First-principles data

Q: What does rev-vdW-DF2 give for CH3CHCHC(CH3)O on Al/Cu-terminated θ-CuAl2(101)?
A: The zero-point energy change on adsorption is 0.02 eV, the net Bader charge on the adsorbate is -1.35 e, the work function change on adsorption (one adsorbate per 1.41 nm²) is -0.31 eV and the highest harmonic wavenumber of the adsorbate is 3045 cm-1.